Simulation summary

compound, space group, system, method, Ti–N nearest-neighbour bond length for charge +4 [Å], Ti–B nearest-neighbour bond length for charge 0 [Å], Ti–B nearest-neighbour bond length for charge -2 [Å]
Al7BN8, Cm, "interstitial Ti, an ordered alloy", DD-RSH-CAM, 1.76, 1.91, 1.87